DFT results

Within derived from first-order quasi-harmonic phonons in HSE06 (with r²SCAN's k-mesh correction), ordered Mg₀.₅Hg₀.₅Te (space group #122) is found to have a relaxation strength for thermoelastic damping at 300 K from HSE06 of 4.09 parts per thousand. SbSiTe₃ (space group #148) was studied in derived from first-order quasi-harmonic phonons in HSE06+D3 (with r²SCAN's k-mesh correction), where its relaxation strength for thermoelastic damping at 300 K from HSE06 equals 7.05 parts per thousand.